Calculated properties

1. tetragonal MnCo intermetallic (P4/mmm), (110) biaxial strain, ε = -3%: PBEsol electronic DOS g(E_F) 1.080 states/eV per atom, mean Fermi speed 3.649 10⁵ m/s, spin polarisation near the Fermi level 35.36 %, largest local spin magnetic moment μ_spin 0.825 μB, E_strained − E_unstrained 28.61 meV atom⁻¹, average in-plane stress (tensile positive) -15.84 GPa